{"formula": "GaSiO3", "sg": "P-31m", "xc": "r2SCAN", "critical tensile strain ε_c at peak stress [%]": 16, "theoretical tensile strength along c [GPa]": 20.22}